Simulation summary

crystal; space group; theory; Drude plasma energy ħΩ_p [eV]; Fermi-surface rms average of v_F [×10⁵ m/s]; product of electrical resistivity ρ and carrier mean free path λ [×10⁻¹⁶ Ω m²]; minimum plasma energy ħω_p [eV]; ħω_p (max) [eV]; resistivity scaling figure of merit ρλ for the best axis [×10⁻¹⁶ Ω m²]
CaAu4Al; Cmcm, No. 63; r²SCAN; 5.24; 8.74; 16.3; 4.17; 5.88; 13.2
La4NiSb; P21/m, No. 11; r²SCAN; 1.24; 1.55; 53.4; 0.85; 1.45; 41.3
CaAg2Au8; C2/m, No. 12; r²SCAN; 5.82; 9.68; 14.6; 5.40; 6.07; 13.3
Cs3Ba2CeO6; C2/m, No. 12; r²SCAN; 0.91; 0.91; 61.5; 0.59; 1.06; 47.6
Ca3IrAg2; Cmmm, No. 65; r²SCAN; 3.96; 6.57; 21.8; 3.84; 4.12; 21.4
BaIn2Al; Cmcm, No. 63; r²SCAN; 3.77; 7.09; 25.7; 2.91; 4.76; 16.5
CoRh4CuGa2; P4/mmm; r²SCAN; 4.47; 4.74; 14.3; 4.17; 4.61; 13.0
NiAuAs4; P21/c; r²SCAN; 4.08; 5.07; 15.9; 3.97; 4.17; 15.3
δ-molybdenum mononitride; P63mc, No. 186; r²SCAN; 3.37; 3.70; 17.9; 3.25; 3.60; 17.6
Ca3AuSi2; P21/c, No. 14; r²SCAN; 1.27; 2.16; 72.1; 0.78; 1.56; 51.5
NiPdTaTe3; P21/m; r²SCAN+rVV10; 2.17; 3.44; 39.7; 0.70; 3.36; 17.6
In7Sn3Bi2; P2/m, No. 10; r²SCAN; 6.78; 10.3; 11.9; 6.65; 6.95; 11.4
La4IrPt2; C2/m; r²SCAN; 3.08; 4.21; 22.4; 2.74; 3.33; 19.1
Sr3Mg4In4; Immm, No. 71; r²SCAN; 3.22; 4.46; 22.6; 2.73; 3.93; 15.5
Ba2PtGa7; P-4m2; r²SCAN; 3.99; 5.35; 19.5; 2.87; 4.44; 15.8
MnAu5Bi; P4/mmm; r²SCAN; 5.03; 7.64; 15.9; 4.91; 5.09; 15.2
Sr3Au5; Cmcm, No. 63; r²SCAN; 3.10; 5.59; 30.9; 2.51; 3.46; 26.1
TmCr2Si2; I4/mmm, No. 139; r²SCAN; 3.11; 3.68; 20.6; 2.65; 3.31; 18.7
Mg8AuZn2; C2/m, No. 12; r²SCAN; 6.06; 9.60; 13.4; 5.83; 6.38; 12.3
La2RhTl8; P4/mmm, No. 123; r²SCAN; 4.13; 6.26; 19.1; 3.39; 4.45; 16.8
CaSc; P4/nmm, No. 129; r²SCAN; 2.55; 3.04; 24.3; 1.44; 2.96; 18.3
Cr3N2; I4/mmm, No. 139; r²SCAN; 2.13; 4.23; 49.1; 1.21; 2.47; 37.0
BaPdAgSn2; I-4m2, No. 119; r²SCAN; 4.70; 6.74; 16.2; 4.46; 5.13; 15.6
TaPdAl2; P4/mmm; r²SCAN; 4.59; 5.77; 14.4; 4.34; 4.71; 13.7